KSbSe2 (#15) / r2SCAN+rVV10 / m_e* 0.50 m_e
CuHf2Se4Br (P-3m1) / r²SCAN / m_e* 0.60 m_e